First-principles data

Formula & Case & Theory & Remark & Polymorph energy of the bulk from which the slab was cut, measured from the monoclinic (P21/c) bulk [meV per cation] \\
\hline
a free-standing (100) film of 6 cation layers cut from polar orthorhombic (Pca21) ZrO2 & polar axis c, with 1 × (O added as a peroxide) on each face per 26 Å² cell & LDA on r²SCAN+rVV10 geometries & not checked against measurements & 40.1 \\